Computed values

[DFT (PBEsol)] Ni5Pt3 (110) [P4/mmm], 3.8 Å thick layer: net spin moment = 0.6 μB per atom
[DFT (PBEsol)] CrHfN3Ti [P3m1] (remark: not the ground state): net spin moment = 0.3 μB per atom
[DFT (PBEsol)] Pd5V2 (110) [C2/c], 8.7 Å thick layer: net spin moment = 0.2 μB per atom
[DFT (r2SCAN)] Co3Si [Pmmn]: net spin moment = 1.0 μB per atom
[DFT (PBEsol)] CrNbTe5 (010) [P21/m], 5.7 Å thick layer: net spin moment = 0.4 μB per atom
[DFT (PBEsol)] Hf2IrMn (110) [P4/mmm], 6.7 Å thick layer: net spin moment = 0.4 μB per atom
[HISS] NiPd5 (110) [P4/mmm], 5.8 Å thick layer: net spin moment = 0.5 μB per atom
[hybrid DFT (HSE06)] F8Fe2Mn (110) [I-42m], 10.0 Å thick layer (remark: not the ground state): net spin moment = 1.4 μB per atom
[DFT (PBEsol)] K2NiF4-type potassium tetrafluorocobaltate(II), (001) facet, 13.0 Å thick layer: net spin moment = 0.4 μB per atom
[HISS] MnNi5Pt6 (001) [P2/m], 19.4 Å thick layer (remark: doubtful: the cells may be in different spin or electronic states, so their differences needn't come from the stated change): net spin moment = 1.0 μB per atom
[DFT (r2SCAN)] anti-ThCr2Si2-type BiGd2O2 (100), 3.9 Å thick layer: net spin moment = 2.9 μB per atom
[HISS] Ni7Zn3 (010) [C2/m], 7.2 Å thick layer (remark: doubtful: the cells may be in different spin or electronic states, so their differences needn't come from the stated change): net spin moment = 0.6 μB per atom